{"formula": "amorphous 73.6SnO2·22.8MgO·3.6Ga2O3", "xc": "r2SCAN+rVV10", "remark": "a learned potential made the glass", "cv (harmonic, 100 K) [J g⁻¹ K⁻¹]": 0.166, "cv (harmonic, 150 K) [J g⁻¹ K⁻¹]": 0.256, "cv (harmonic, 200 K) [J g⁻¹ K⁻¹]": 0.327, "cv (harmonic, 250 K) [J g⁻¹ K⁻¹]": 0.380, "cv (harmonic, 300 K) [J g⁻¹ K⁻¹]": 0.419, "cv (harmonic, 400 K) [J g⁻¹ K⁻¹]": 0.469}
{"formula": "amorphous Ti62Nb24La14 oxide", "xc": "r2SCAN+rVV10", "remark": "a learned potential made the glass", "mean Z*_La [e]": 4.59, "mean Z*_Nb [e]": 6.15, "mean Z*_O [e]": -2.61, "mean Z*_Ti [e]": 5.18}